r²SCAN+rVV10 gives RbAsS6 (P21/m) a formation energy of -0.36 eV per atom.

HSE predicts that AgCu2AsS4 (I-42m, tetragonal) has a formation energy of -0.26 eV per atom.

r²SCAN gives TiW2N4 (Pmma, orthorhombic) a formation energy of -1.01 eV per atom.

r²SCAN gives VNi20Al2B6 (Fm-3m, cubic) a formation energy of -0.37 eV per atom.

r²SCANh predicts that W24AsN47 (P1, triclinic) has a formation energy of -0.22 eV per atom.

r²SCAN gives Ti2P3 (R-3m) a formation energy of -0.94 eV per atom.

r²SCAN predicts that MgZn3O4 (P-43m) has a formation energy of -1.94 eV per atom.

GGA-PBEsol gives yttrium hypocarbide (Y2C) (R-3m, rhombohedral) a formation energy of -0.33 eV per atom.

GGA-PBEsol predicts that HgSn12Se24 (R-3) has a formation energy of -0.32 eV per atom.

r²SCAN predicts that Pr3Sm2Ge3 (P63/mcm) has a formation energy of -0.83 eV per atom.

r²SCAN predicts that Sr3Nb4O12 (Cmmm, orthorhombic) has a formation energy of -3.13 eV per atom.

r²SCAN predicts that Sr3GaTe4 (R-3m) has a formation energy of -1.61 eV per atom.

r²SCAN predicts that Mn2TaGa (Fm-3m) has a formation energy of -0.15 eV per atom.

r²SCAN predicts that MgSc7In23TcS48 (R3, rhombohedral) has a formation energy of -1.05 eV per atom.

r²SCAN gives Hg3Ga2Sn6I14Br2Cl8 (P-1, triclinic) a formation energy of -0.73 eV per atom.

r²SCAN predicts that Pr2Pt6Ga (P63/mmc, hexagonal) has a formation energy of -0.89 eV per atom.

r²SCAN predicts that LiTi3O4 (I4/mmm) has a formation energy of -2.74 eV per atom.

r²SCAN gives Pd2Pt2Cu (P-3m1) a formation energy of -0.03 eV per atom.

r²SCAN predicts that LiScTe2 (Fd-3m, cubic) has a formation energy of -1.38 eV per atom.

HSE gives K2MgZn5O7 (Pmn21, orthorhombic) a formation energy of -1.63 eV per atom.

r²SCAN+rVV10 predicts that Cd3ZnBe2S6 (I-42d, tetragonal) has a formation energy of -0.94 eV per atom.

r²SCAN predicts that LiFe7Co16Sn7P (R3m, rhombohedral) has a formation energy of -0.05 eV per atom.

r²SCAN+rVV10 gives Sc18Sn4N17 (P-3m1, trigonal) a formation energy of -1.99 eV per atom.

r²SCAN gives Pt8Be (I4/mmm) a formation energy of -0.14 eV per atom.